First-principles data

Calculations on O vacancy close to the Al0.25Ga0.75N(0001)/Al2O3 interface (0.8 Å into the amorphous Al2O3 from interface 1, the Ga face, (0001), of Al0.25Ga0.75N against Al2O3, at a site bonded to 2 Al + 1 Ga) with r²SCAN (remark: one site in one model; a metastable level in HSE06; the same calculation in HSE06 missed its lab check) yield a thermodynamic charge transition level ε(+1/0) referenced to the Al0.25Ga0.75N valence band maximum of 1.74 eV. With HSE, we obtain for an unsaturated bond on a Ga atom bonded to three N atoms, close to the interface of Si3N4 on the polar faces of Al0.25Ga0.75N (0.6 Å into the Al0.25Ga0.75N from interface 1, the metal face, (0001), of Al0.25Ga0.75N against Si3N4) (remark: one site in one model; a metastable level; this method failed its lab check on Si and SiC) a thermodynamic charge transition level ε(+1/0) referenced to the Al0.25Ga0.75N valence band maximum of 2.89 eV, a (+1/0) charge transition level below the CBM of Al0.25Ga0.75N of 0.83 eV, a thermodynamic transition level ε(+1/0) relative to the valence band maximum of amorphous Si3N4 of 2.15 eV and a trap depth below the conduction band of amorphous Si3N4, +1/0 transition of 2.30 eV. With HISS, we obtain for a Ga dangling bond (backed by three N) with Si in place of the Ga near the interface of SiO2 on the polar faces of Al0.25Ga0.75N (0.6 Å into the Al0.25Ga0.75N from interface 1, the metal face, (0001), of Al0.25Ga0.75N against SiO2) (remark: one site in one model; a metastable level in HSE06; the defect moves or rebonds away from this site; the same calculation in HSE06 missed its lab check) a thermodynamic charge transition level ε(0/-1) referenced to the Al0.25Ga0.75N valence band maximum of 4.41 eV.